Calculated properties

We ran harmonic transition-state theory on optB88-vdW//rev-vdW-DF2 on the elementary step CH3NH* + * → CH2NH* + H* on C54-TiSi2(111) with Si termination (remark: the same calculation in rev-vdW-DF2 missed its lab check on barriers) and found that its lg(k_fwd/s⁻¹) at 200 °C is -0.3, its lg(k_fwd/s⁻¹) at 300 °C is 2.0, its lg(k_fwd/s⁻¹) at 400 °C is 3.5 and its 300 °C reverse rate constant per site at unit coverages, log10(k/s⁻¹) is 4.4.
When an unsupported (111) nanosheet comprising 2 cationic layers of orthorhombic Pca21-HfO2 (polar axis c, with 4 H2O taken up on each face and 1 × (H⁺ taken off on the positive face and H⁺ added on the negative face) per 45 Å² cell) is calculated with r2SCAN+rVV10 (remark: not checked against measurements), the CN_eff (cation layer 1 from the polarization's positive face) is 6.8 and the CN_eff (cation layer 2 from the polarization's positive face) is 6.6.